DFT results

monolayer of GeS isostructural with SnS, at +1% biaxial strain, in a form that is relaxed from a start with the two planes slid opposite ways, and the metals close together between the chalcogens, on the polar form's lattice / LDA (remark: not checked against measurements) / energy relative to the polar form: 125.11 meV per 4-atom cell